First-principles data

SrZnF$_4$ (I4/mcm, tetragonal) | hybrid DFT (HSE06) | calculated energy band gap: 6.89 eV
Ba$_2$LaYSe$_4$ (P2/m, monoclinic) | hybrid DFT (HSE06) | calculated energy band gap: 0.00 eV
Mg$_4$Cu$_2$Ga$_3$ (C2/m, monoclinic) | DFT (r2SCAN) | calculated energy band gap: 0.00 eV
Dy2S2ICl (Pmm2) | r²SCAN+rVV10 (remark: 4f levels left out) | calculated energy band gap: 2.97 eV
C$_{14}$H$_{12}$N$_2$O (P-1, triclinic) | hybrid DFT (HSE06) | calculated energy band gap: 3.72 eV
Li3LuS3 (R-3) | hybrid DFT (HSE06) | calculated energy band gap: 4.13 eV
C14H11Cl3N4O2 (P-1) | hybrid DFT (HSE06) | calculated energy band gap: 4.25 eV
Ir$_4$InBi$_{12}$ (Im-3, cubic) | r²SCAN+rVV10 | calculated energy band gap: 0.00 eV